Calculated properties

Formula	System	Theory	Remark	Number of contacts per unit area between film Ba and electrode Pt atoms [per nm²]	Shortest distance from a film barium atom to an electrode platinum atom [Å]	Average length of interfacial contacts between Ba atoms of the film and Pt atoms of the electrode [Å]
polar tetragonal (P4mm) BaTiO₃(001) slab between the (001) faces of two short-circuited platinum electrodes	17 cation planes thick, ending in BaO, at -3% biaxial strain, fcc Pt strained to fit the film, single domain, at the interface that the polarization points toward	r2SCAN+rVV10	not checked against measurements; an interface reacted	33.8	3.10	3.90